| crystal | space group | case | theory | remark | surface energy [J/m2] |
|---|---|---|---|---|---|
| FeAuZn | P4/nmm | (100) surface, 11.8 Å film | r²SCAN | - | 1.44 |
| SnHg3Se4 | I-42m | (100) facet, 9.4-Å-thick slab | WC | - | 0.57 |
| Pt6Cu5Sb | Immm | (001) surface, 17.8 Å film | HSE03 | doubtful: it includes the strain energy of another functional's geometry | 1.87 |
| Au6Cu5In | P2/m | (001) facet, 19.9-Å-thick slab | r2SCAN+rVV10 | - | 1.55 |